We ran r²SCAN on Mn2Al2SiGe (space group Imma) and found that its mean distance from Si to its 9 nearest neighbours is 2.582 Å.
We ran r²SCAN on BaB2GeO6 (space group R-3) (under uniaxial strain of -1.5% in the [0001] direction) and found that its static dielectric constant is 9.8.
We ran PBEsol on GeS2 (space group Fdd2) (+0.8% uniaxial strain along [010]) and found that its lowest optical phonon at the zone centre (negative if imaginary) is 29.73 cm⁻¹.
When Al3BN2P2 (space group P3m1) is calculated with optB86b-vdW, the density of states within about 0.2 eV of the Fermi level is 0.051 states/eV per atom.
We ran HSE06 on Pb2FeO2F2 (space group I4/mmm) and found that its formation energy is -1.64 eV/atom.
We ran PET-OMat-S (machine-learned potential) on La2SnSi3Sb2 (space group Fmmm) (remark: doubtful: the cell and its end members may not have kept one structure) and found that its energy of mixing from LaSn2Sb and LaSi2Sb in the P4/mmm structure is 35.76 meV/atom.
When platinum manganese (MnPt) (space group Pmma) is calculated with PBEsol (remark: not the ground state; doubtful), the mean Fermi velocity is 5.027 10⁵ m/s.
When Zr2N (space group P-3m1) is calculated with vdW-DF-cx (remark: doubtful: it includes the strain energy of another functional's geometry), the formation energy is -1.35 eV/atom.